{"compound": "NbTi2SiC4", "space_group": "P3m1", "method": "r²SCAN+SOC", "density of states within about 0.2 eV of the Fermi energy [states/eV per atom]": 0.441}